Calculated properties

Calculations on V6PtAl (Pm-3) with r²SCAN yield a heat of formation of -0.4 eV per atom.
Calculations on RbClF (I4/mmm) with mBJ yield an effective mass of electrons of 4.28 m₀.
Calculations on K2InBr5 (C2) with GGA-PBEsol yield a wavenumber of the lowest-lying optical phonon at the Brillouin zone centre (negative if imaginary) of 24.02 cm^-1.
Calculations on BaMn2P2O (P4/mmm) with SevenNet-l3i5 (machine-learned potential) yield a ΘD (elastic) of 339.1 K.
Calculations on MnFeAl2 (P4/mmm) (-1% biaxial strain in the (100) plane) with r2SCAN-L yield a density of electronic states g(E) within roughly 0.2 eV on either side of the Fermi level of 0.657 states/eV per atom, a ⟨vF⟩ of 2.844 10⁵ m/s, a spin polarisation in the vicinity of the Fermi level of -60.29 % and a highest spin moment of any atom of 2.318 μ_B.
Calculations on CrB-type YGe (Cmcm) (-3.6% strain applied along the [100] axis) with optB88-vdW (remark: doubtful) yield a strain energy per atom of 9.207 meV atom⁻¹.
With optB86b-vdW, we obtain for MgScRu (P-62m) (remark: doubtful) a density of electronic states g(E) within roughly 0.2 eV on either side of the Fermi level of 0.530 states/eV per atom.
Calculations on Ta3Nb3As3Sb2P (C2) ((001) plane strained biaxially by -0.75%) with r²SCAN yield a wavenumber of the lowest-lying optical phonon at the Brillouin zone centre (negative if imaginary) of 84.47 cm^-1.